We ran r2SCAN on HSE06 geometries on Be replacing Ga adjacent to Al replacing Ga (Be_Ga–Al_Ga) in beta-Ga2O3 (charge 0, spin 1/2, on the Ga site with 4 O at a mean 1.84 Å and the Ga site with 6 O at a mean 2.00 Å, about C1 symmetry, nucleus: Ga with 6 O at 1.92 to 2.08 Å, 2.08 Å from the atom with the most spin, the higher in isotropic coupling's size of 2 such) and found that its ⁶⁹Ga quadrupole coupling constant is 17.5 MHz and its atomic spin population (Voronoi partitioning) is -0.007 electrons.
When Sr on Ga's site in wurtzite GaN (space group P63mc) (charge +1, spin 1, about Cs symmetry, nucleus: Ga with 4 N at 1.93 to 1.95 Å, 4.64 Å from the atom with the most spin, mean of 2 alike) is calculated with HSE06, the ⁶⁹Ga quadrupole coupling constant is -5.90 MHz, the η is 0.62, the atomic spin population (Voronoi partitioning) is 0.003 electrons, the p contribution to the site's PAW-sphere spin magnetisation is 0.004 electrons and the d-orbital spin population in the atom's PAW sphere is 0.002 electrons.